Calculated properties

Crystal	Space group	System	Theory	Result
hexagonal PdIrGe	P63/mmc, no. 194	pressurized to 8 GPa	DFT-PBEsol	DOS within ~0.2 eV of EF 0.508 states/eV per atom
hexagonal MoIr	P-6m2, no. 187	-	DFT-PBE	DOS within ~0.2 eV of EF 0.796 states/eV per atom; mean magnitude of the group velocity on the Fermi surface 5.622 10⁵ m/s; structural energy difference relative to the P-3m1 form -309.4 meV atom⁻¹